DFT results

Q: What does DFT-PBEsol give for tetragonal zirconium cobalt nickel silicide (ZrCoNiSi2) (I-4m2) (-1% uniaxial deformation along [001])?
A: The magnetization M is 0.12 μB/atom.